Calculated properties

[HISS] N on C's site with added H near the interface of nitrided SiO2 on the polar faces of 4H-SiC, 3.8 Å into the 4H-SiC from interface 1, the Si face, (0001), of 4H-SiC against nitrided SiO2 (remark: one site in one model; its depth differs with its charge; the same calculation in HSE06 missed its lab check): thermodynamic transition level ε(+2/0) relative to the 4H-SiC valence band maximum = 1.83 eV